When As-doped ferromagnetic Ni(100) (one Ni site substituted, 1.7 Å below the surface) is calculated with rev-vdW-DF2, the signed vertical distance of As above the clean slab's top atoms is -1.65 Å, the displacement Δr of As from its nominal lattice site is 0.04 Å, the shortest d(As–Ni) is 2.45 Å, the partial charge on As from Bader analysis is 0.02 e, the net change in the slab magnetic moment is -2.8 μ_B and the largest host-lattice atomic displacement u$_{max}$ is 0.05 Å.